First-principles data

| crystal | system | functional | remark | result |
|---|---|---|---|---|
| cyclo[C(O)CH2CHCHCHCHCH2CH]_ads → cyclo[C(O)CH2CHCHCHCHCHCH]_ads + H_ads at the copper (111) surface | - | rev-vdW-DF2 | this method missed its lab check | barrier height from the adsorbed reactant to the transition state 0.94 eV |
| Si32P4O74 model of phosphosilicate glass with one phosphorus atom per eight silicon atoms | reaction Si-O + NH3 → Si-NH2 + H-O of one molecule with one Si-O bond, one site selected for low TS energy, d(Si–O) = 1.65 Å, ∠Si–O–P = 153°, attacked Si with 4 O neighbors, leaving O with 1 P and 1 Si | r2SCAN+rVV10 | the glass is a bond-switching model; the highest of 2 saddles; rough, as the saddle's unstable mode wasn't resolved | zero-point energy (ZPE) contribution to the transition state energy, referenced to the isolated molecule and the empty glass 0.07 eV |
| interstitial N at the coincidence interface of Si-terminated CoSi2(111) with β-Si3N4(0001) | one solute atom per 0.49 nm², matched at 4:1 surface cells, rotated by 0°, Si3N4 strained by -1.2% and -1.2% | r2SCAN meta-GGA | not checked against measurements; an idealized interface, with no sites tried inside the Si3N4 | E_seg,min (bulk interstitial reference in CoSi2, negative = bound) -1.90 eV |
| Te-for-Se substitution in suspended single-layer penta-PdSe2 | - | r2SCAN+rVV10 | not checked against measurements | E_form of the neutral defect relative to elemental solid Te and solid Se 0.12 eV |